Ga3Ta5 in I4/mcm, after r2SCAN structural relaxation | LAK + Boltzmann transport with a constant mean free path (remark: the same calculation in r2SCAN missed its lab check; so anisotropic that a polycrystal's value can lie far from the mean) | apparent carrier density from the size of the mean Hall coefficient at 295 K: 1.12 ×10²² cm⁻³ | Hall mobility at 295 K per nm of mean free path: 2.55 cm²/(V s)
Mg3Au in P-3c1, r2SCAN structure | LAK + Boltzmann transport with a constant mean free path (remark: the same calculation in r2SCAN missed its lab check) | apparent carrier density from the size of the mean Hall coefficient at 295 K: 35.2 ×10²² cm⁻³ | Hall mobility at 295 K per nm of mean free path: 0.108 cm²/(V s)
LiSrGe2 in Pnma, r2SCAN structure, axes b < a < c | LAK + Boltzmann transport with a constant mean free path (remark: the same calculation in r2SCAN missed its lab check; so anisotropic that a polycrystal's value can lie far from the mean) | apparent carrier density from the size of the mean Hall coefficient at 295 K: 1.87 ×10²² cm⁻³ | Hall mobility at 295 K per nm of mean free path: 1.04 cm²/(V s)
InNi2Lu2 in P4/mbm, after r2SCAN structural relaxation | PBEsol + Boltzmann transport with a constant mean free path (remark: the same calculation in r2SCAN missed its lab check) | apparent carrier density from the size of the mean Hall coefficient at 295 K: 5.75 ×10²² cm⁻³ | Hall mobility at 295 K per nm of mean free path: 0.726 cm²/(V s)
CuMg4Y in Cmmm, r2SCAN-relaxed structure, c < a < b | LAK + Boltzmann transport with a constant mean free path (remark: the same calculation in r2SCAN missed its lab check; so anisotropic that a polycrystal's value can lie far from the mean) | apparent carrier density from the size of the mean Hall coefficient at 295 K: 5.88 ×10²² cm⁻³ | Hall mobility at 295 K per nm of mean free path: 0.529 cm²/(V s)
BaGe3 in P6_3/mmc, after r2SCAN structural relaxation | r²SCAN + Boltzmann transport with a constant mean free path (remark: this method missed its lab check; so anisotropic that a polycrystal's value can lie far from the mean) | apparent carrier density from the size of the mean Hall coefficient at 295 K: 0.602 ×10²² cm⁻³ | Hall mobility at 295 K per nm of mean free path: 5.86 cm²/(V s)
In2NiCa in Cmcm, r2SCAN cell and atomic positions, with b > c > a | HSE06 + Boltzmann transport with a constant mean free path (remark: the same calculation in r2SCAN missed its lab check) | apparent carrier density from the size of the mean Hall coefficient at 295 K: 10.7 ×10²² cm⁻³ | Hall mobility at 295 K per nm of mean free path: 0.393 cm²/(V s)
RhZrGe in Pnma, r²SCAN geometry, b < a < c setting | LAK + Boltzmann transport with a constant mean free path (remark: the same calculation in r2SCAN missed its lab check) | apparent carrier density from the size of the mean Hall coefficient at 295 K: 9.53 ×10²² cm⁻³ | Hall mobility at 295 K per nm of mean free path: 0.382 cm²/(V s)
MoHfGe in Pnma, r²SCAN geometry, b < a < c setting | PBEsol + Boltzmann transport with a constant mean free path (remark: the same calculation in r2SCAN missed its lab check) | apparent carrier density from the size of the mean Hall coefficient at 295 K: 2.02 ×10²² cm⁻³ | Hall mobility at 295 K per nm of mean free path: 1.44 cm²/(V s)
PbBa in Cmcm, r2SCAN-relaxed structure, c < a < b | PBEsol + Boltzmann transport with a constant mean free path (remark: the same calculation in r2SCAN missed its lab check; so anisotropic that a polycrystal's value can lie far from the mean) | apparent carrier density from the size of the mean Hall coefficient at 295 K: 0.369 ×10²² cm⁻³ | Hall mobility at 295 K per nm of mean free path: 3.41 cm²/(V s)
BeZrSi in P6_3/mmc, after r2SCAN structural relaxation | r²SCAN+SOC + Boltzmann transport with a constant mean free path (remark: the same calculation in r2SCAN missed its lab check) | apparent carrier density from the size of the mean Hall coefficient at 295 K: 0.659 ×10²² cm⁻³ | Hall mobility at 295 K per nm of mean free path: 2.12 cm²/(V s)
NiSb3 in Im-3, r2SCAN structure | PBEsol + Boltzmann transport with a constant mean free path (remark: the same calculation in r2SCAN missed its lab check) | apparent carrier density from the size of the mean Hall coefficient at 295 K: 0.872 ×10²² cm⁻³ | Hall mobility at 295 K per nm of mean free path: 4.14 cm²/(V s)